Q: What does HSE06-D3(BJ)//r2SCAN+rVV10 give for the etch step (*O)3Si(OH) + HF(g) + H2O(g) → (*O)2SiF(OH) + *OH + H2O(g) (HF breaking the Si-O back bond, with H2O as the proton's relay) on α-quartz SiO₂(101̄0) at 7.6 vicinal silanol groups/nm² (1.31 nm² surface cell) (remark: not checked against measurements; a better way to the gas may need less)?
A: The desorption energy E_des of the volatile product is 0.44 eV.

Task: estimate the ωB97M-V//r2SCAN+rVV10 with a CCSD(T) cluster correction result for the etch step (*N)2(*NH)SiF + HF(g) + HF(g) → (*N)(*NH)SiF2 + *NH + HF(g) (HF breaking the Si-N back bond (to *N), with a second HF as the proton's relay) on β-Si3N4(0001) with 6.0 NH2 and 6.0 NH per nm² (1.50 nm² cell) (remark: not checked against measurements; a better way to the gas may need less).
Answer: ΔE_des of the gaseous product 0.32 eV

Task: estimate the r2SCAN+rVV10 result for the etch step (*Si)(*SiH)2Si• + Cl2(g) → (*Si)(*SiH)2SiCl + Cl(g) (the dangling bond taking Cl from Cl2) on Si(110) with a monolayer of H (one on each outermost Si atom) (1.25 nm² surface cell) (remark: not checked against measurements; other bonds change too).
Answer: desorption energy E_des of the volatile product 1.72 eV

Q: What does r2SCAN+rVV10 give for the etch step *Al + *OH + HF(g) → *Al-F + H2O(g) (HF turning OH into H2O) on amorphous Al₂O₃ with an OH coverage of 7.2 nm⁻² (1.11 nm² surface cell) (remark: not checked against measurements; a better way to the gas may need less; one patch of a glass that a learned potential made; other bonds change too; the surface is metastable, as it has a lower form)?
A: The ΔE_des of the gaseous product is 0.83 eV.

Q: What does HSE06-D3(BJ)//r2SCAN+rVV10 give for the reaction Ge-H* + SiH(NMe2)3 → Ge-SiH(NMe2)2* + HNMe2 (ligand exchange on a hydrogen-ended surface) on Ge(100)-2×1 with both atoms of every dimer capped by a single H (1.28 nm² surface cell) (remark: not checked against measurements; includes a rearrangement after desorption)?
A: The energy of desorption of the gaseous product is -0.13 eV.